At the HSEsol level, the (100) surface of Rh3Cu7 [C2/m] (12.9 Å film) shows a calculated band-gap energy of 0.00 eV.

At the HSE06 level, a TiNb3Hf2C6(100) slab [C2/m] (4.8 Å thick) shows a calculated band-gap energy of 0.00 eV.